Y-Ni-In compound YNi₉In₂ in P4/mbm, #127 by DFT (PBE) -> max. atomic spin moment m_s 0.210 Bohr magnetons